amorphous phase of In-Ga-Zn-O with 2:1:3 cation stoichiometry, O atom (bonded to 1 In, 1 Ga and 1 Zn; 3.01 Å from the defect) at an O vacancy holding two H (charge 0; as two H on metals; the missing O was bonded to 1 In and 2 Zn; nearest metals Zn at 2.2 Å, In at 2.2 Å, Zn at 2.4 Å, In at 2.9 Å and Zn at 3.2 Å) | r2SCAN meta-GGA (remark: not checked against measurements; a learned potential made the glass; with the core hole its sign may differ) | initial-state O 1s binding-energy shift (relative to its element's mean in the defect-free film): -0.18 eV | initial-state O 1s binding-energy shift (relative to the same atom without the defect): 0.05 eV
YZnGa (space group P6₃/mmc), r2SCAN lattice parameters and atomic positions | r2SCAN with spin–orbit coupling + Boltzmann transport with a constant mean free path (remark: the same calculation in r2SCAN missed its lab check; a component's sign depends on the scattering that is assumed) | ordinary weak-field Hall coefficient at 295 K (negative if electron-like) (field along a): 1.09 ×10⁻¹⁰ m³/C | ordinary weak-field Hall coefficient at 295 K (negative if electron-like) (field along c): -1.13 ×10⁻¹⁰ m³/C | ordinary weak-field Hall coefficient at 295 K (negative if electron-like) (averaged over directions): 0.350 ×10⁻¹⁰ m³/C
gas-phase electron-impact dissociative ionization OH + e⁻ → H⁺ + O + 2e⁻ | CCSD(T)//ωB97X-D3(BJ) (remark: not checked against measurements) | thermochemical threshold energy at 0 K: 17.94 eV
loss of C₂H₅* from Zn(C₂H₅)* to leave Zn* on the W(110) facet | harmonic transition-state theory on optB88-vdW//rev-vdW-DF2 (remark: the same calculation in rev-vdW-DF2 missed its lab check on barriers) | log10 of the forward rate constant in s⁻¹ (200 °C): 9.0 | log10 of the forward rate constant in s⁻¹ (300 °C): 9.4 | log10 of the forward rate constant in s⁻¹ (400 °C): 9.7 | log10 of the backward rate constant in s⁻¹ (300 °C, per site at unit coverages): 5.9
dissociative electron attachment to gas-phase HfCl₃(OSiH₃) forming SiH₃O⁻ and HfCl₃ | CCSD(T)//ωB97X-D3(BJ) (remark: not checked against measurements) | thermochemical threshold energy at 0 K: 2.92 eV
Ta₂AlC (space group P6₃/mmc), neutral carbon vacancy, C chemical potential set to that of the pure element | r2SCAN+rVV10 on rescaled r2SCAN geometries (remark: not checked against measurements) | formation energy: 2.21 eV
otherwise clean 2×1-reconstructed Si(001) with one C atom at the closest like top site that shares no bond with the site, reaction SiH2* → SiH* + H* (decomposition of an adsorbed fragment; the group's H moves to a surface Si atom that is two bonds from its site) bridging the two atoms of one dimer (Si and Si), 2.36 nm² surface cell | r2SCAN+rVV10 (remark: this method missed its lab check on barriers; the path was followed in a higher electronic state) | activation barrier: 1.13 eV | reverse barrier: 1.08 eV
H/Si(110) surface, H-covered everywhere but the reaction site, reaction CH3* + H* → CH4(g) (recombinative desorption) at two bonded surface atoms (Si-CH3 and Si-H), 1.25 nm² surface cell | rev-vdW-DF2//r2SCAN+rVV10 (remark: not checked against measurements) | reaction energy (to the separated products): 1.73 eV | reaction energy (to the adsorbed products, before desorption): 1.58 eV | desorption energy of the gaseous product: 0.16 eV
monoclinic HfO₂(1̄11) hydroxylated to 2.3 OH/nm² at terminal sites and 2.3 OH/nm² at bridging sites, reaction Hf(NMe2)4 → HfC6H18N3* + C2H6N(H)* (in which the surface's O-H bond parts, with what it took from the surface in brackets; Hf(NMe2)4 = tetrakis(dimethylamido)hafnium), 1.31 nm² supercell | HSE06-D3(BJ)//r2SCAN+rVV10 (remark: r2SCAN+rVV10 missed its lab check on barriers) | activation barrier (from the adsorbed state): 1.10 eV | transition-state energy (relative to the separated reactants): -2.06 eV
amorphous phase of In-Ga-Zn-O with 4:1:1 cation stoichiometry, O atom (bonded to 3 In and 1 Zn; 3.56 Å from the defect) at interstitial H (charge -1; as a hydroxyl; nearest metals In at 2.5 Å, Zn at 2.6 Å, In at 2.7 Å, In at 2.7 Å and In at 3.0 Å) | LAK on r2SCAN geometries (remark: such values missed their lab check; a learned potential made the glass; it may ionize in a larger cell; metals trap two of the electrons, and in HSE06 such forms are almost never as stable as charge +1) | quadrupole coupling C_Q of ¹⁷O: -1.13 MHz
regular Si-Si bond with added H near the interface of nitrided SiO2 on Si(001), distance from interface 1 into the Si: 1.2 Å | HSE06 hybrid DFT (remark: one site in one model) | net spin moment (charge state +1): 0.00 μB | length of the H atom's shortest bond, to Si (charge state +1): 1.626 Å | intrinsic atomic orbital (IAO) charge of the H atom (charge state +1): -0.17 e
amorphous InGaZnO4 of low density (5.53 g/cm³), O atom (bonded to 1 In, 1 Ga and 2 Zn; 3.44 Å from the defect) at an O vacancy holding two H (charge +2; as one H on metal and a hydroxyl; the missing O was bonded to 4 In; nearest metals In at 2.3 Å, In at 2.3 Å, In at 2.3 Å, In at 2.6 Å and Ga at 3.6 Å) | LAK on r2SCAN geometries (remark: such values missed their lab check; a learned potential made the glass) | quadrupole coupling C_Q of ¹⁷O: 2.66 MHz
LiCa₂Si₃ (space group Pnnm), structure optimized with r2SCAN, axes chosen so that b > a > c | LAK | mean Fermi velocity: 5.88 ×10⁵ m/s
Hf₂CuGe₄ (space group Cmcm), structure optimized with r2SCAN, axes chosen so that b > a > c | LAK | ballistic conductance per area (across the (111) plane): 0.358 ×10¹⁵ S/m²
gas-phase dissociative electron attachment e⁻ + Si(O)Me2 → Si(O)Me + CH3⁻ | CCSD(T)//ωB97X-D3(BJ) (remark: not checked against measurements) | thermochemical threshold energy at 0 K: 3.56 eV
gas-phase reaction HF + cyclo[OSiH2OSiH2OSiH2] → HOSiH2OSiH2OSiH2F, second reactant: a molecular model of a siloxane ring of three Si; surface modeled: silica | PBE0-D3(BJ)//ωB97X-D3(BJ) (remark: not checked against measurements) | reaction enthalpy at 298 K: -55.7 kJ/mol